CuAu-ordered GaAs0.5P0.5 [P-4m2, no. 115] / GFN1-xTB (tight binding) / energy of mixing from GaAs and GaP in the F-43m structure -20.53 meV/atom